Calculated properties

At the ωB97M-V/SMD//B3LYP-D4 with 12 explicit outer waters and a learned potential's vibrations level, the aqueous conversion of [GaF3(OH)(H2O)2]⁻ (octahedral, singlet) to [GaF3(OH)]⁻ (tetrahedral, singlet) (balanced by liquid water) (remark: not checked against measurements; unsure by about 10 kJ/mol) shows a ΔG⦵ at 25 °C of 30.0 kJ mol⁻¹.
According to LC-ωPBE-D3(BJ)/SMD//B3LYP-D4 with no outer waters, the aqueous conversion of [MoO(C6H4O2)(OH)(H2O)] (distorted trigonal bipyramidal, doublet, ligand bound by 2 phenolic O) to [MoO(C6H4O2)(OH)(H2O)2] (octahedral, doublet, ligand bound by 2 phenolic O) (balanced by liquid water; ligand, in any protonation state: catecholate) (remark: not checked against measurements) has a ΔG⦵ at 25 °C of 9.4 kJ mol⁻¹.
According to LC-ωPBE-D3(BJ)/SMD//B3LYP-D4 with no outer waters, the aqueous conversion of [Pb(C2H3O2)(OH)(H2O)] (roughly seesaw, singlet, ligand bound by 2 carboxyl O) to [Pb(C2H3O2)(OH)] (trigonal pyramidal, singlet, ligand bound by 2 carboxyl O) (balanced by liquid water; ligand, in any protonation state: acetate) (remark: not checked against measurements) has a ΔG⦵ at 25 °C of -3.5 kJ mol⁻¹.
At the PBE0-D3(BJ)/SMD//B3LYP-D4 with no outer waters level, the aqueous conversion of [Zr(C3H3O4)(OH)(H2O)4]²⁺ (pentagonal bipyramidal, singlet, ligand bound by 2 carboxyl O, protonated at carboxyl O) to [Zr(C3H3O4)(OH)(H2O)5]²⁺ (capped octahedral, singlet, ligand bound by 1 carboxyl O, protonated at carboxyl O) (balanced by liquid water; ligand, in any protonation state: malonate) (remark: not checked against measurements) shows a ΔG⦵ at 25 °C of 10.7 kJ mol⁻¹.
At the ωB97M-V/SMD//B3LYP-D4 with no outer waters level, the aqueous conversion of [Sn(HPO4)(OH)3(H2O)2]⁻ (octahedral, singlet, ligand bound by 1 phosphoryl O, protonated at phosphoryl O) to [Sn(H2PO4)(OH)4(H2O)]⁻ (octahedral, singlet, ligand bound by 1 phosphoryl O, protonated at phosphoryl O ×2) (balanced by liquid water; ligand, in any protonation state: phosphate) (remark: not checked against measurements) shows a ΔG⦵ at 25 °C of -1.2 kJ mol⁻¹.
At the LC-ωPBE-D3(BJ)/SMD//B3LYP-D4 with no outer waters level, the aqueous conversion of [TiO(H3SiO4)2(OH)2]²⁻ (distorted square pyramidal, singlet, ligand bound by 2 O, protonated at O ×6) to [Ti(H3SiO4)2(OH)4]²⁻ (octahedral, singlet, ligand bound by 2 O, protonated at O ×6) (balanced by liquid water; ligand, in any protonation state: silicate) (remark: not checked against measurements) shows a ΔG⦵ at 25 °C of 18.3 kJ mol⁻¹.
According to LC-ωPBE-D3(BJ)/SMD//B3LYP-D4 with no outer waters, the aqueous conversion of [Ga(C2H3O2)3(H2O)3] (octahedral, singlet, ligand bound by 3 carboxyl O) to [Ga(C2H3O2)3(H2O)] (octahedral, singlet, ligand bound by 5 carboxyl O) (balanced by liquid water; ligand, in any protonation state: acetate) (remark: not checked against measurements) has a ΔG⦵ at 25 °C of -4.6 kJ mol⁻¹.
At the r2SCAN-D4/SMD//B3LYP-D4 with no outer waters level, the aqueous conversion of [Sn(NH2OH)2(H2O)2]²⁺ (distorted seesaw, singlet, ligand bound by 2 O on N, protonated at amine N ×2) to [Sn(NH2OH)2(H2O)3]²⁺ (square pyramidal, singlet, ligand bound by 2 O on N, protonated at amine N ×2) (balanced by liquid water; ligand, in any protonation state: hydroxylamine) (remark: not checked against measurements) shows a ΔG⦵ at 25 °C of 1.7 kJ mol⁻¹.